Simulation summary

Ba$_{2}$SnTiO$_{6}$ in P4/mmm, #123, +3% biaxial strain in the (110) plane, other dimensions held
functional: PBEsol
mean distance to the nearest neighbour: 2.206 Å
shortest distance from Sn to its first shell of neighbours: 2.086 Å
longest distance from Sn to its first shell of neighbours: 2.144 Å